When the sodium erbium gallium bromide Na24Er7GaBr48 [P-1] is calculated with r2SCAN+rVV10, the V/N is 28.1 Å^3/atom.
We ran r2SCANh on AlSiCN [P3m1] and found that its V/N is 10.3 Å^3/atom.
When intermetallic Mg13In3 [Amm2] is calculated with r²SCAN, the V/N is 22.7 Å^3/atom.
When the tantalum iron silicide TaFeSi [Pnma] is calculated with r²SCAN, the V/N is 13.6 Å^3/atom.
We ran HSEsol on the lead zinc telluride Pb15ZnTe16 [R3m] and found that its V/N is 33.2 Å^3/atom.
When intermetallic MgAl5 [P6/mmm] is calculated with r2SCAN+rVV10, the V/N is 18.5 Å^3/atom.
We ran r2SCANh on NaLi15Ta16O48 [P-1] and found that its V/N is 11.2 Å^3/atom.
When BaPO3F [P2_1/c] is calculated with r²SCAN, the V/N is 15.0 Å^3/atom.